With r2SCAN, we obtain for NaGaSe2 (I-42d) an electron effective mass of 0.24 m_e.
With r2SCAN, we obtain for NbPd2P2 (P-3m1) a formation energy of -0.59 eV/atom.